{"formula": "BaPtIn2", "sg": "Cmcm", "xc": "r²SCAN", "Pt d-projected density of states at the Fermi level [per eV per Pt atom]": 0.188}